First-principles data

r2SCAN predicts that the Σ7 (321) symmetric tilt boundary about [-111] in CsCl-type RuAl with sulfur in place of ruthenium (1.0 solute atoms per nm²) (remark: not checked against measurements) has a segregation energy from the same sort of site in bulk RuAl (negative if bound) (most stable site) of -1.43 eV.